HSE06-D3(BJ)//r²SCAN+rVV10 with a ωB97M-V cluster correction gives the etch step (*O)3TiF + HF(g) → (*O)2TiF2···*OH (HF adding across the Ti-O back bond; Ti in place of the reacting Si atom) on low-cristobalite SiO2(101) carrying 4.9 single silanol (≡Si–OH) sites per nm² (cell area 1.63 nm²) (remark: not checked against measurements) an E_ads = E(surface + reactant) − E(surface) − E(reactant) of -0.41 eV and a ΔE_rxn from isolated reactants to product of -0.49 eV.
ωB97M-V//r²SCAN+rVV10 gives the reaction GeH2(g) + H* → GeH3* (insertion in a surface bond) at a surface Si atom that is rebonded to a step on H-terminated Si(001)-(2×1) stepped surface whose SB step edges are rebonded (4.73 nm² supercell) (remark: not checked against measurements) an adsorption energy before reaction, E(adsorbed) − E(separated) of -0.88 eV and an energy of reaction, from isolated reactants to product of -2.00 eV.
r²SCAN+rVV10 gives the ligand transfer F* + BCl3 → Cl* + BFCl2, which hands Cl to a top Al atom (originally bonded to 3 O and 3 F) on fluorinated α-Al2O3(0001), with 15.3 F per nm² (1.37 nm² cell) (remark: not checked against measurements) an E_ads of the reactant prior to reaction (more negative = stronger binding) of -0.30 eV and a ΔE (separated reactants → separated products, most stable surface structure found) of 0.54 eV.
HSE06-D3(BJ)//r²SCAN+rVV10 predicts that the reaction SiH2Cl2(g) + H* → SiH2Cl* + HCl(g) (exchange with a surface group; the two bonds swap partners) at a surface Ge atom on H-covered Ge(111) (1.25 nm² cell) (remark: not checked against measurements) has an adsorption energy before reaction, E(adsorbed) − E(separated) of -0.34 eV, an energy of the separated products relative to the separated reactants of 0.30 eV, a product-complex energy relative to the separated reactants (products adsorbed, not yet desorbed) of 0.04 eV and a product desorption energy of 0.25 eV.
r²SCAN+rVV10 gives the reaction SiH2Cl2(g) → SiH2Cl* + Cl* (dissociative adsorption; the two halves go to facing atoms of two dimer rows) at whichever two nearby dimer atoms give the lowest path (bare Ge and bare Ge) on silicon (001) with a three-layer germanium overlayer and a clean (2×1) surface (2.36 nm² supercell) (remark: not checked against measurements) an adsorption energy before reaction, E(adsorbed) − E(separated) of -0.46 eV and an energy of reaction, from isolated reactants to product of -1.13 eV.